Simulation summary

Q: What does r²SCAN+rVV10 give for a (201̄) slab of GdBi₇In₈S₂₄ in Cm, No. 8?
A: The specific surface energy is 0.37 J/m2.

Task: estimate the r²SCAN result for LiCa2ZnN in P4/mmm.
Answer: magnetization M 0.00 μB per atom

Task: estimate the r²SCAN result for a (001) slab of TaNi₆Te₂ in I4mm, No. 107.
Answer: r2SCAN energy change on adsorption of H₂O without dissociation -0.29 eV

Q: What does r²SCAN give for a (010) slab of EuB₂O₄ in P2₁/c, No. 14?
A: The specific surface energy is 0.67 J/m2.

Q: What does r²SCAN give for Ta₂₁O₂₅ in Cmmm, No. 65?
A: The mass density is 11.00 g cm⁻³, the energy relative to the most stable decomposition products is 91 meV per atom, the crystal binding energy relative to isolated atoms is 7.46 eV atom⁻¹ and the electronic density of states at the Fermi level N(E_F) is 0.19 per eV per atom.

Task: estimate the HSE result for AgB₃O₅ in P2₁2₁2₁, No. 19.
Answer: computed direct band gap 4.96 eV, computed fundamental gap including spin–orbit effects 4.87 eV, mass density 3.43 g cm⁻³ and energy relative to the most stable decomposition products 11 meV per atom

Task: estimate the HSE result for ZnInGaP₄H₄ in Pc, No. 7.
Answer: heat of formation -0.23 eV atom⁻¹

Q: What does r²SCAN+rVV10 give for RbAgSiTe3 in C2/m?
A: The magnetization M is 0.00 μB per atom.

Q: What does r²SCAN+rVV10 give for a (031) slab of RbKCuVTe₄ in P2/c, No. 13?
A: The specific surface energy is 0.26 J/m2.

Q: What does r²SCAN+rVV10 give for Li₃MgBeAl₇Sb₄Te₈ in P1, No. 1?
A: The V/N is 29.1 Å³/atom.

Task: estimate the BEEF-vdW result for Ba2Pd9Hg in P-6m2.
Answer: V/N 21.1 Å³/atom

Task: estimate the r²SCAN+U result for Zn₁₅Ni₁₃Co₂O₃₀(OH)₂ in Cm, No. 8 (remark: the magnetic order is undecided).
Answer: magnetization M 0.44 μB per atom

Task: estimate the r²SCAN result for Th2Pd6B in Fm-3m.
Answer: heat of formation -0.70 eV atom⁻¹

Task: estimate the r²SCAN+D4 result for a (0001) slab of AlSbTeO₆ in P312, No. 149.
Answer: ionization energy 6.52 eV

Q: What does r²SCAN give for Zr₅B₄As₂N₂ in P3̄m1, No. 164 (rich: N)?
A: The surface energy of the easiest face's energetically favored termination at the upper limit of the N chemical potential is 0.06 J/m2 and the work function Φ for the most stable facet and termination at the N-rich limit is 5.49 eV.

Task: estimate the HSE result for LiAl₇O₂N₆ in Pmc2₁, No. 26.
Answer: computed direct band gap 5.46 eV

Task: estimate the HSE result for α-SrHfSe₃.
Answer: computed energy gap 1.77 eV

Task: estimate the r²SCAN result for HfOS in P2₁3, No. 198.
Answer: heat of formation -2.81 eV atom⁻¹

Task: estimate the HSE result for (NH₄)₆Tl₃Mg₈RuF₂₇ in R3̄, No. 148.
Answer: heat of formation -1.98 eV atom⁻¹

Q: What does HSE give for La₂FeAlO₆ in R3̄, No. 148?
A: The magnetization M is 0.00 μB per atom.

Q: What does r²SCAN give for KSbTe₂ in R3̄m, No. 166?
A: The G-modulus is 17 GPa and the elastic modulus is 43 GPa.

Q: What does r²SCANh give for Bi₁₂AuIn₁₉O₄₈ in P1, No. 1?
A: The magnetization M is 0.00 μB per atom.

Task: estimate the r²SCAN result for Mg₂Pd₆B in Fm3̄m, No. 225.
Answer: mass density 8.87 g cm⁻³, energy relative to the most stable decomposition products -112 meV per atom, crystal binding energy relative to isolated atoms 4.39 eV atom⁻¹ and electronic density of states at the Fermi level N(E_F) 0.25 per eV per atom

Q: What does the study of doping limits (r²SCAN, against HSE06's band edges) give for RbMgP in P4/nmm?
A: The p-type Fermi-level pinning energy above the valence-band maximum is -0.27 eV, the E_CBM − E_pin for n-type doping is 0.04 eV and the max(n-type doping limit below CBM, p-type doping limit above VBM) is 0.04 eV.